When initially bare β-Si3N4(10-10), after adsorbing 0.8 HF per nm² (1.32 nm² cell) is calculated with r²SCAN+rVV10 (remark: a rebuilt layer, which a real surface needn't reach; from a provisional projection), the pre-modification mean ICOHP of the back bonds to N that survive, at surface Si that becomes bonded to 1 added F is -9.75 eV and the back-bond strength as mean ICOHP after modification, intact Si–N bonds of surface Si bonded to 1 added F is -8.34 eV.
When Al(CH3CH(CH2)CH3)2(EtCp) adsorbed on Al/Ni-terminated NiAl(110) is calculated with detailed balance with unit sticking on rev-vdW-DF2 (remark: this method missed its lab check on binding energies; some starts fell apart, so it may be short-lived), the log₁₀ of the desorption rate coefficient in s⁻¹ at 200 °C is 6.2, the log₁₀ of the desorption rate coefficient in s⁻¹ at 300 °C is 8.4 and the log₁₀ of the desorption rate coefficient in s⁻¹ at 400 °C is 10.0.